Computed values

GaSb in F-43m, in hydrostatic tension | RPBE (remark: not checked against measurements) | first-peak true stress of the perfect crystal under hydrostatic tensile loading: 5.94 GPa | mean linear strain ε_eng at σ_peak: 14 %